optPBE-vdW predicts that Pt4Ni3Sn (I4/mmm, tetragonal) (without spin polarization) has a density of states within about 0.4 eV of the Fermi level of 1.355 states/eV per atom.
LDA predicts that ZrScRu (Pmmm, orthorhombic) has a density of states within about 0.4 eV of the Fermi level of 0.864 states/eV per atom.
GGA-PBEsol predicts that Sb5Ga2P6As (R3m, rhombohedral) (at the lattice parameters of In5Ga2P6As) has a density of states within about 0.4 eV of the Fermi level of 0.382 states/eV per atom.
HSE gives Ti3Rh6SnGe2 (Immm, orthorhombic) a density of states within about 0.4 eV of the Fermi level of 0.240 states/eV per atom.